Simulation summary

ZrTi3N4 (space group #74) was studied in DFT (LDA), where its DOS within ~0.4 eV of E_F equals 0.417 states/eV per atom.
Within DFT-r2SCAN, AgNbOH3 (space group #2) is found to have a DOS within ~0.4 eV of E_F of 0.241 states/eV per atom.
Pt2Se3Te (space group #164) (-2% biaxial strain in the (0001) plane) was studied in r2SCAN+D3(BJ), where its DOS within ~0.4 eV of E_F equals 0.260 states/eV per atom, its strain energy equals 8.111 meV atom⁻¹ and its mean in-plane stress σ_∥ (positive = tensile) equals -2.556 GPa.
TaW3S7Te (space group #8) was studied in r2SCAN+rVV10, where its DOS within ~0.4 eV of E_F equals 0.224 states/eV per atom.
WMo2VS8 (space group #44) (+2.25% shear strain between [001] and [010]) was studied in PBE+rVV10L, where its DOS within ~0.4 eV of E_F equals 0.233 states/eV per atom.
Nb3Mo3C2N4 (space group #164) was studied in DFT-r2SCAN, where its DOS within ~0.4 eV of E_F equals 0.437 states/eV per atom.
CrB4 (space group #58) was studied in DFT-PBEsol, where its DOS within ~0.4 eV of E_F equals 0.118 states/eV per atom.
HfTi2W3N6 (space group #156) was studied in SCAN, where its DOS within ~0.4 eV of E_F equals 0.349 states/eV per atom.